DFT results

With r2SCAN meta-GGA, we obtain for AsGaSc₂ (Cmcm) a closest Ga–Ga contact distance of 2.55 Å and a Sc–As nearest-neighbor distance of 2.63 Å.
With r2SCAN+rVV10, we obtain for CaCuScTe₃ (Pnma) a Cu–Te nearest-neighbor distance of 2.65 Å, a Sc–Te nearest-neighbor distance of 2.87 Å and a Ca–Te nearest-neighbor distance of 3.16 Å.
With r2SCAN meta-GGA, we obtain for AuGeY₂ (P2₁/m) an Au–Ge nearest-neighbor distance of 2.85 Å and an Y–Au nearest-neighbor distance of 2.99 Å.
Calculations on AsTe₅Y₆ (C2/m) with r2SCAN+rVV10 yield an Y–As nearest-neighbor distance of 2.80 Å and an Y–Te nearest-neighbor distance of 3.06 Å.
With r2SCAN meta-GGA, we obtain for In₂Ru₃Y₁₂ (I4/mmm) an Y–Ru nearest-neighbor distance of 2.84 Å and an Y–In nearest-neighbor distance of 3.10 Å.
Calculations on BaGeMg₄Si₂ (P4/mmm) with r2SCAN meta-GGA yield a closest Si–Si contact distance of 2.45 Å, a Mg–Si nearest-neighbor distance of 2.75 Å, a Mg–Ge nearest-neighbor distance of 2.80 Å and a Ba–Si nearest-neighbor distance of 3.49 Å.
With r2SCAN+U, we obtain for F₃FeNa (Pnma) a Fe–F nearest-neighbor distance of 2.00 Å and a Na–F nearest-neighbor distance of 2.25 Å.
With r2SCAN meta-GGA, we obtain for AuCa₃Pd₃ (Cmcm) a closest Pd–Pd contact distance of 2.65 Å, a Pd–Au nearest-neighbor distance of 2.71 Å and a Ca–Pd nearest-neighbor distance of 2.92 Å.